Simulation summary

When CaTh3As4 (space group Pm-3m) (element: Th) is calculated with PBEsol, harmonic, the single-axis r.m.s. vibration amplitude of thorium at 298 K calculated with the PBEsol functional is 0.075 Å.